Calculated properties

1. Cl in the Σ = 5 (210) symmetric tilt boundary of fcc Cu, tilt axis [001], substituted for Cu, areal solute concentration 7.0 atoms/nm²: PBEsol + Landauer transport (remark: the same calculation in r2SCAN missed its lab check on pure metals' clean boundaries; the solute changed the boundary's structure; the solute may have parted the grains; may not be converged) increase in resistance-area product over the clean boundary 3.86 fΩ m², RA product 4.00 fΩ m², mean electron reflection probability 82.3 %, Landauer G/A 0.2056 ×10¹⁵ S/m²